Simulation summary

ordered Sn0.5Ge0.5S2 [No. 10] | PBE0@PBE | computed smallest direct gap: 2.425 eV
LN-type SnZnO3, -2% uniaxial deformation along [11-20] | PBEsol | computed smallest direct gap: 1.181 eV [experiment: unstrained SnZnO3 (R3c): band gap 3.4 eV]
AlKO2 [No. 227] | HSE06@PBE | computed smallest direct gap: 4.611 eV
ordered PbS0.5Se0.5, isolated sheet, under an in-plane biaxial strain of +0.5% | HSE06 | computed smallest direct gap: 1.844 eV
wurtzite CdSe [P63mc] | HSEsol | computed smallest direct gap: 1.511 eV [experiment: band gap 1.75 eV (wurtzite, 298 K)]
NbY3O7 [No. 63] | HSE06@PBE | computed smallest direct gap: 4.827 eV
LaY3O6 [R3] | PBEsol | computed smallest direct gap: 4.452 eV
AuLiCl2 [No. 166], at the lattice parameters of LiAgCl2 | PBE+D3(BJ) | computed smallest direct gap: 1.520 eV
AlPO4 tridymite [No. 186], +2.4% equibiaxial strain in (0001) | HSE06@PBE | computed smallest direct gap: 6.900 eV
MgGeSi2O6 [No. 146], at the lattice parameters of MgGeTi2O6 | B3LYP | computed smallest direct gap: 4.255 eV
Hf3PbCa2O9 [No. 123], at the lattice parameters of Sr2PbHf3O9 | r2SCAN | computed smallest direct gap: 3.313 eV
paraelectric NbLiO3 [No. 167] | HSE06 | computed smallest direct gap: 3.846 eV [experiment: NbLiO3 (R3c): smallest direct gap 3.9 eV (single crystal, 298 K, direct transition)]